Compound; System; Theory; Remark; Bader charge of Al (ground state) [e]; Change in the Bader charge of Al (from the perfect crystal) [e]
aluminium nitride (AlN); aluminum on the nitrogen site, charge +2, atom: Al with 4 N at 1.84 to 2.06 Å and 1 Al at 2.61 Å, 4.0 Å from the defect; r²SCAN; leaves out electrons in basins with no nucleus; 2.39; -0.01